First-principles data

At the HSE06 level, Rb2AgSbTe4 (I-42m, no. 121) shows a calculated band gap of 1.02 eV. According to Boltzmann equation in PET-MAD, on a structure that the potential relaxed and DFT didn't, KNaLiP9 (P1, no. 1) (temperature: 300) has a mean lattice thermal conductivity at 300 K by the Boltzmann equation in a learned potential of 0.30 W/(m K), a lattice thermal conductivity in its best direction at 300 K by the Boltzmann equation in a learned potential of 0.34 W/(m K), a lattice thermal conductivity in its worst direction at 300 K by the Boltzmann equation in a learned potential of 0.25 W/(m K), a ratio of the best direction's lattice thermal conductivity to the worst's at 300 K by the Boltzmann equation in a learned potential of 1.38, a mean lattice thermal conductivity with one isotope of each element at 300 K by the Boltzmann equation in a learned potential of 0.30 W/(m K) and a mean width of the phonons, as a share of their frequency, at 300 K by the Boltzmann equation in a learned potential of 7.79 %. According to Meep, on r²SCAN, ScTaOs2 (Fm-3m, no. 225) has a wire-grid extinction ratio at 365 nm of 44.7 dB and a wire-grid transmittance at 365 nm of 62 %. At the r2SCAN level, cubic perovskite cesium magnesium fluoride shows a shear modulus of 43 GPa and a Young's modulus of 107 GPa. According to r2SCAN, BONH2 (Cc, no. 9) has a bulk modulus of 86 GPa. According to r2SCAN, Mn7Co (Im-3m, no. 229) has a ratio of the second-greatest to the greatest of the three principal plasma energies of 1, a share of sunlight that a flat surface absorbs of 48 %, a transmittance of daylight through a film 200 nm thick of 0.00 %, a plasmonic quality −ε1/ε2 at 555 nm of 0.00, a reflectance at 555 nm of 43 % and a contrast of the reflectance between polarisations at 555 nm of 0 points. At the r2SCAN level, Rb4Pd (P-3m1, no. 164) shows a bulk modulus of 5 GPa. According to Boltzmann equation in r²SCAN, Mg2GaSbN4 (Pc, no. 7) (temperature: 300) has a mean lattice thermal conductivity in r2SCAN at 300 K of 51.7 W/(m K), a lattice thermal conductivity in its worst direction at 300 K by the Boltzmann equation in r2SCAN of 48.95 W/(m K), a ratio of the best direction's lattice thermal conductivity to the worst's at 300 K by the Boltzmann equation in r2SCAN of 1.13, a mean width of the phonons, as a share of their frequency, at 300 K by the Boltzmann equation in r2SCAN of 0.44 % and a share of the lattice thermal conductivity that is tunnelling between modes at 300 K by the Boltzmann equation in r2SCAN of 0.26 %. At the r²SCAN+rVV10 level, In4SbAs3 (P-43m, no. 215) shows a bulk modulus of 56 GPa. At the r2SCAN level, Na3Li3As2 (Cmce, no. 64) shows an electronic permittivity by r2SCAN of 6.51. At the the Boltzmann equation for a metal (on r²SCAN's electron-phonon coupling, with PBEsol's spin-orbit correction) level, Os2B (P63/mmc, no. 194) (spin-orbit: if heavy) shows a phonon-limited resistivity at 300 K of 9.62 μΩ cm, a phonon-limited resistivity at 300 K along the best direction in r2SCAN, with any correction for spin-orbit coupling of 9.22 μΩ cm, a ratio of the highest to the lowest resistivity by direction in r2SCAN, with any correction for spin-orbit coupling of 1.07, a mean free path of electrons at 300 K in r2SCAN, with any correction for spin-orbit coupling of 11.6 nm, a Drude lifetime of the electrons at 300 K in r2SCAN, with any correction for spin-orbit coupling of 16.3 fs and a resistivity at 300 K of a square wire 8 nm wide in r2SCAN, with any correction for spin-orbit coupling of 16.0 μΩ cm. At the r²SCAN+rVV10 level, AgCuZnSiTe4 (I-4) shows a density of 5.81 g/cm³, an energy above competing phases of 3 meV/atom and a cohesive energy of 3.18 eV/atom.